{"compound": "LiCa2Si3", "space_group": "Pnnm", "system": "r2SCAN structure, axes c < a < b", "method": "HSE06", "ballistic conductance per unit area across the (001) plane [×10¹⁵ S/m²]": 0.299, "ballistic conductance per unit area across the (100) plane [×10¹⁵ S/m²]": 0.131, "ballistic conductance per unit area across the (010) plane [×10¹⁵ S/m²]": 0.0384, "ballistic conductance per unit area across the (110) plane [×10¹⁵ S/m²]": 0.0985, "ballistic conductance per unit area across the (101) plane [×10¹⁵ S/m²]": 0.281, "ballistic conductance per unit area across the (011) plane [×10¹⁵ S/m²]": 0.279}
{"compound": "LaRu4B4", "space_group": "P4_2/n", "system": "cell and coordinates from the r²SCAN meta-GGA", "method": "PBEsol", "ballistic conductance per unit area across the (001) plane [×10¹⁵ S/m²]": 0.478, "ballistic conductance per unit area across the (100) plane [×10¹⁵ S/m²]": 0.367, "ballistic conductance per unit area across the (110) plane [×10¹⁵ S/m²]": 0.376, "ballistic conductance per unit area across the (101) plane [×10¹⁵ S/m²]": 0.458, "ballistic conductance per unit area across the (111) plane [×10¹⁵ S/m²]": 0.442}
{"compound": "antifluorite Rh2As", "system": "cell and coordinates from the r²SCAN meta-GGA", "method": "PBEsol", "ballistic conductance per unit area across the (001) plane [×10¹⁵ S/m²]": 0.747, "ballistic conductance per unit area across the (110) plane [×10¹⁵ S/m²]": 0.713, "ballistic conductance per unit area across the (111) plane [×10¹⁵ S/m²]": 0.725}
{"compound": "hexagonal Laves phase ReBe2", "method": "LAK", "remark": "not checked against measurements", "ballistic conductance per unit area across the (0001) plane [×10¹⁵ S/m²]": 0.880, "ballistic conductance per unit area across the (10-10) plane [×10¹⁵ S/m²]": 0.711, "ballistic conductance per unit area across the (11-20) plane [×10¹⁵ S/m²]": 0.711, "ballistic conductance per unit area across the (10-11) plane [×10¹⁵ S/m²]": 0.772, "direction-averaged specific Sharvin conductance [×10¹⁵ S/m²]": 0.790}